r²SCAN gives an O atom (bonded to 3 In; 3.73 Å from the defect) at interstitial H (charge +1; as a hydroxyl; nearest metals In at 2.6 Å, Ga at 2.7 Å, In at 2.7 Å, In at 2.9 Å and In at 3.0 Å) in In-Ga-Zn oxide (amorphous, 3:1:1 metal atomic ratio) (remark: such values missed their lab check; a learned potential made the glass) a quadrupole coupling C_Q of ¹⁷O of -3.73 MHz and a field-gradient asymmetry η of 0.49. r²SCAN predicts that an O atom (bonded to 2 In and 1 Ga; 3.00 Å from the defect) at interstitial H (charge -1; as H on metal; nearest metals In at 1.8 Å, In at 2.0 Å, Ga at 2.7 Å, In at 3.5 Å and In at 3.6 Å) in non-crystalline In-Ga oxide of metal composition In:Ga = 2:1 (remark: such values missed their lab check; a learned potential made the glass; usually not the lowest form at this charge; includes a lasting rearrangement of the glass) has a quadrupole coupling C_Q of ¹⁷O of 4.80 MHz and a field-gradient asymmetry η of 0.17. r²SCAN gives an O atom (bonded to 1 In and 3 Ga; 3.71 Å from the defect) at interstitial H (charge -1; as H on metal; nearest metals Ga at 1.5 Å, Ga at 2.5 Å, Ga at 3.0 Å, Ga at 3.1 Å and Ga at 3.3 Å) in non-crystalline In-Ga oxide of metal composition In:Ga = 1:2 (remark: such values missed their lab check; a learned potential made the glass; usually not the lowest form at this charge) a quadrupole coupling C_Q of ¹⁷O of 1.34 MHz and a field-gradient asymmetry η of 0.70. HSE06 on r²SCAN geometries predicts that an O atom (bonded to 2 In, 1 Ga and 1 Zn; 2.86 Å from the defect) at an O vacancy (charge 0; the missing O was bonded to 1 In and 2 Ga; nearest metals Ga at 1.1 Å, Ga at 1.7 Å, In at 2.6 Å, In at 3.0 Å and Zn at 3.3 Å) in In-Ga-Zn oxide (amorphous, 2:1:1 metal atomic ratio) (remark: such values missed their lab check; a learned potential made the glass; the sign means little, as η is near 1) has a quadrupole coupling C_Q of ¹⁷O of 1.58 MHz. HSE06 on r²SCAN geometries predicts that an O atom (bonded to 4 Zn; 3.44 Å from the defect) at interstitial H (charge +1; as a hydroxyl; nearest metals Zn at 2.4 Å, In at 2.7 Å, In at 2.7 Å, Zn at 2.9 Å and Zn at 3.0 Å) in In-Ga-Zn oxide (amorphous, 2:1:3 metal atomic ratio) (remark: such values missed their lab check; a learned potential made the glass) has a quadrupole coupling C_Q of ¹⁷O of -2.43 MHz. r²SCAN predicts that an O atom (bonded to 1 In and 2 Ga; 2.96 Å from the defect) at an O vacancy holding one H (charge +1; as H on metal; the missing O was bonded to 3 Ga; nearest metals Ga at 1.9 Å, Ga at 2.1 Å, Ga at 2.4 Å, Ga at 3.4 Å and Ga at 3.6 Å) in non-crystalline In-Ga oxide of metal composition In:Ga = 1:5 (remark: such values missed their lab check; a learned potential made the glass; includes a lasting rearrangement of the glass) has a quadrupole coupling C_Q of ¹⁷O of 4.23 MHz and a field-gradient asymmetry η of 0.15. HSE06 on r²SCAN geometries gives an O atom (bonded to 1 Ga and 2 Zn; 2.79 Å from the defect) at an O vacancy holding two H (charge +2; as one H on metal and a hydroxyl; the missing O was bonded to 1 Ga and 3 Zn; nearest metals Ga at 1.7 Å, Zn at 2.1 Å, Zn at 2.1 Å, Zn at 2.3 Å and Zn at 3.4 Å) in non-crystalline Ga-Zn oxide of metal composition Ga:Zn = 1:5 (remark: such values missed their lab check; a learned potential made the glass) a quadrupole coupling C_Q of ¹⁷O of 4.88 MHz. HSE06 on r²SCAN geometries predicts that an O atom (bonded to 2 In, 1 Ga and 1 Zn; 2.76 Å from the defect) at an O vacancy holding one H (charge -1; as H on metal; the missing O was bonded to 1 In, 1 Ga and 1 Zn; nearest metals In at 1.9 Å, Ga at 2.0 Å, Zn at 2.4 Å, In at 2.5 Å and Ga at 3.0 Å) in In-Ga-Zn oxide (amorphous, 3:2:1 metal atomic ratio) (remark: such values missed their lab check; a learned potential made the glass; it may ionize in a larger cell; metals trap two of the electrons, and in HSE06 such forms are almost never as stable as charge +1; includes a lasting rearrangement of the glass) has a quadrupole coupling C_Q of ¹⁷O of -3.13 MHz. HSE06 on r²SCAN geometries predicts that an O atom (bonded to 3 In and 1 Zn; 3.42 Å from the defect) at an O vacancy (charge 0; the missing O was bonded to 4 In; nearest metals In at 2.0 Å, In at 2.0 Å, In at 2.5 Å, In at 2.6 Å and In at 3.3 Å) in non-crystalline In-Zn oxide of metal composition In:Zn = 2:1 (remark: such values missed their lab check; a learned potential made the glass; it may ionize in a larger cell; includes a lasting rearrangement of the glass) has a quadrupole coupling C_Q of ¹⁷O of 2.54 MHz. r²SCAN gives an O atom (bonded to 1 In, 1 Ga and 1 Zn; 2.80 Å from the defect) at an O vacancy holding one H (charge -1; as H on metal; the missing O was bonded to 1 Ga and 2 Zn; nearest metals Zn at 1.2 Å, Zn at 1.8 Å, Ga at 1.9 Å, Zn at 3.3 Å and Ga at 3.8 Å) in low-density amorphous InGaZnO$_4$ (5.53 g/cm³) (remark: such values missed their lab check; a learned potential made the glass; it may ionize in a larger cell; metals trap two of the electrons, and in HSE06 such forms are almost never as stable as charge +1) a quadrupole coupling C_Q of ¹⁷O of 5.38 MHz and a field-gradient asymmetry η of 0.30. LAK on r²SCAN geometries gives an O atom (bonded to 1 In and 3 Zn; 2.62 Å from the defect) (the higher in coupling of 2 such) at an O vacancy with one H 2.7 Å away (charge -1; as H on metal; the missing O was bonded to 4 Zn; the metals nearest to the vacant site are Zn at 1.6 Å, Zn at 1.7 Å, Zn at 1.7 Å, Zn at 2.8 Å and Zn at 3.1 Å) in non-crystalline In-Zn oxide of metal composition In:Zn = 1:5 (remark: such values missed their lab check; a learned potential made the glass; metals trap two of the electrons, and in HSE06 such forms are almost never as stable as charge +1) a quadrupole coupling C_Q of ¹⁷O of 3.93 MHz. r²SCAN gives an O atom (bonded to 4 In at 2.13 to 2.29 Å) (the higher in coupling of 2 such) in amorphous In2O3 (defect-free, quenched sample 7) (remark: such values missed their lab check; a learned potential made the glass; the sign means little, as η is near 1) a quadrupole coupling C_Q of ¹⁷O of 2.02 MHz and a field-gradient asymmetry η of 0.97. r²SCAN predicts that an O atom (bonded to 2 In and 1 Zn; 3.68 Å from the defect) at two interstitial H from a split H2 (charge 0; as one H on metal and a hydroxyl; the metals nearest to either H are In at 1.8 Å, Zn at 2.3 Å, In at 2.6 Å, In at 2.8 Å and In at 3.2 Å) in non-crystalline In-Zn oxide of metal composition In:Zn = 5:1 (remark: such values missed their lab check; a learned potential made the glass) has a quadrupole coupling C_Q of ¹⁷O of 2.65 MHz and a field-gradient asymmetry η of 0.34. r²SCAN predicts that an O atom (bonded to 1 Ga and 3 Zn at 1.84 to 2.07 Å) in amorphous Ga-Zn oxide (Ga:Zn = 1:2) (defect-free, quenched sample 7) (remark: such values missed their lab check; a learned potential made the glass) has a quadrupole coupling C_Q of ¹⁷O of 2.79 MHz and a field-gradient asymmetry η of 0.86. HSE06 on r²SCAN geometries gives an O atom (bonded to 1 In, 1 Ga and 1 Zn; 2.75 Å from the defect) at an O vacancy holding one H (charge -1; as H on metal; the missing O was bonded to 2 In, 1 Ga and 1 Zn; nearest metals Zn at 2.0 Å, In at 2.2 Å, In at 2.3 Å, Ga at 2.5 Å and Ga at 3.3 Å) in In-Ga-Zn oxide (amorphous, 4:1:1 metal atomic ratio) (remark: such values missed their lab check; a learned potential made the glass; it may ionize in a larger cell; metals trap two of the electrons, and in HSE06 such forms are almost never as stable as charge +1) a quadrupole coupling C_Q of ¹⁷O of 6.09 MHz. HSE06 on r²SCAN geometries predicts that an O atom (bonded to 2 In and 2 Zn; 2.53 Å from the defect) at an O vacancy (charge +2; the missing O was bonded to 1 In, 1 Ga and 2 Zn; nearest metals Ga at 2.2 Å, Zn at 2.2 Å, Zn at 2.3 Å, In at 2.5 Å and Zn at 2.9 Å) in In-Ga-Zn oxide (amorphous, 1:3:6 metal atomic ratio) (remark: such values missed their lab check; a learned potential made the glass) has a quadrupole coupling C_Q of ¹⁷O of 5.61 MHz. HSE06 on r²SCAN geometries predicts that an O atom (bonded to 2 In and 1 Ga; to 2 In and 2 Ga without the defect; 1.68 Å from the defect) at interstitial H (charge +1; as a hydroxyl; nearest metals Ga at 2.5 Å, In at 2.7 Å, In at 2.7 Å, Ga at 2.8 Å and In at 3.1 Å) in non-crystalline In-Ga oxide of metal composition In:Ga = 1:1 (remark: such values missed their lab check; a learned potential made the glass) has a quadrupole coupling C_Q of ¹⁷O of 3.28 MHz. LAK on r²SCAN geometries predicts that an O atom (neighbours In at 2.06 Å (which has 5 O), In at 2.10 Å (5 O), In at 2.17 Å (5 O); 2.54 Å from the defect) at an O vacancy (charge 0; the missing O was bonded to 3 In and 1 Ga; nearest metals Ga at 1.5 Å, In at 2.2 Å, In at 2.2 Å, In at 2.8 Å and In at 3.6 Å) in In-Ga-Zn oxide (amorphous, 10:1:1 metal atomic ratio) (remark: such values missed their lab check; a learned potential made the glass; the structure isn't a minimum in HSE06; includes a lasting rearrangement of the glass) has a quadrupole coupling C_Q of ¹⁷O of 5.36 MHz and a field-gradient asymmetry η of 0.73. HSE06 on r²SCAN geometries gives an O atom (bonded to 1 In and 2 Ga at 1.85 to 2.10 Å) in amorphous In-Ga-Zn oxide (In:Ga:Zn = 1:4:1) (defect-free, quenched sample 5) (remark: such values missed their lab check; a learned potential made the glass) a quadrupole coupling C_Q of ¹⁷O of 6.04 MHz. LAK on r²SCAN geometries gives an O atom (bonded to 3 In and 1 Ga; 2.95 Å from the defect) at an O vacancy (charge 0; the missing O was bonded to 4 In; nearest metals In at 1.7 Å, In at 2.3 Å, In at 2.6 Å, In at 2.7 Å and Ga at 2.9 Å) in non-crystalline In-Ga oxide of metal composition In:Ga = 3:1 (remark: such values missed their lab check; a learned potential made the glass; it may ionize in a larger cell) a quadrupole coupling C_Q of ¹⁷O of -3.07 MHz. LAK on r²SCAN geometries predicts that an O atom (bonded to 2 Ga and 1 Zn; 3.18 Å from the defect) at an O vacancy holding two H (charge +2; as one H on metal and a hydroxyl; the missing O was bonded to 2 Ga and 1 Zn; nearest metals Ga at 1.8 Å, Zn at 2.2 Å, Ga at 2.9 Å, Zn at 3.1 Å and Ga at 3.2 Å) in non-crystalline Ga-Zn oxide of metal composition Ga:Zn = 1:1 (remark: such values missed their lab check; a learned potential made the glass) has a quadrupole coupling C_Q of ¹⁷O of 5.04 MHz. r²SCAN predicts that an O atom (bonded to 1 In and 2 Zn at 1.94 to 2.15 Å) in In-Ga-Zn oxide (amorphous, 5:1:6 metal atomic ratio) (defect-free, quenched sample 7) (remark: such values missed their lab check; a learned potential made the glass) has a quadrupole coupling C_Q of ¹⁷O of -3.35 MHz and a field-gradient asymmetry η of 0.64. HSE06 on r²SCAN geometries predicts that an O atom (bonded to 3 Ga at 1.86 to 1.95 Å) in amorphous Ga-Zn oxide (Ga:Zn = 5:1) (defect-free, quenched sample 3) (remark: such values missed their lab check; a learned potential made the glass) has a quadrupole coupling C_Q of ¹⁷O of 6.14 MHz. LAK on r²SCAN geometries predicts that an O atom (bonded to 2 In and 2 Zn; 2.69 Å from the defect) at interstitial H (charge -1; as H on metal; nearest metals Zn at 1.7 Å, In at 2.0 Å, Zn at 2.8 Å, In at 3.3 Å and Zn at 3.4 Å) in In-Ga-Zn oxide (amorphous, 1:1:4 metal atomic ratio) (remark: such values missed their lab check; a learned potential made the glass; usually not the lowest form at this charge) has a quadrupole coupling C_Q of ¹⁷O of 2.72 MHz.